compound; case; method; remark; result
P interfacial diffusion along the coincidence boundary between Rh(111) and 3C-SiC(111) terminated by Si; near-coincidence 4:3 cell, rotated through 30°, SiC layer under 0.7% and 0.7% in-plane strain; DFT-PBEsol; "the same calculation in r2SCAN missed its lab check; an idealized interface"; "substitutional phosphorus energy relative to the most stable phosphorus state there 0.00 eV; energy difference between the substitutional P–vacancy pair on Rh sites and the most stable state of P there 1.15 eV; energy difference between the P interstitial or interstitialcy and the most stable state of P there 1.00 eV"
P interface diffusion at the Rh(111) ∥ TaN(0001) CSL interface (WC-type TaN, N termination); near-coincidence 16:13 cell, rotated through 13.9°, TaN layer under 1.5% and 1.5% in-plane strain; DFT-r2SCAN; "this method missed its lab check; an idealized interface"; "substitutional phosphorus energy relative to the most stable phosphorus state there 0.00 eV; energy difference between the substitutional P–vacancy pair on Rh sites and the most stable state of P there 0.03 eV"
phosphorus grain-boundary diffusion along the CSL Σ5 (310)[001] symmetric tilt boundary in face-centred cubic rhodium; -; DFT-r2SCAN; this method missed its lab check; "substitutional phosphorus energy relative to the most stable phosphorus state there 0.39 eV; energy difference between the substitutional P–vacancy pair on Rh sites and the most stable state of P there 1.21 eV; energy difference between the P interstitial or interstitialcy and the most stable state of P there 0.00 eV"
P diffusion along the coincidence interface of Ru(0001) with Si-terminated 3C-SiC(111); near-coincidence 4:3 cell, rotated through 30°, SiC layer under 1.4% and 1.4% in-plane strain; DFT-PBEsol; "the same calculation in r2SCAN missed its lab check; an idealized interface"; "substitutional phosphorus energy relative to the most stable phosphorus state there 0.00 eV; energy difference between the substitutional P–vacancy pair on Ru sites and the most stable state of P there 1.61 eV; energy difference between the P interstitial or interstitialcy and the most stable state of P there 1.65 eV"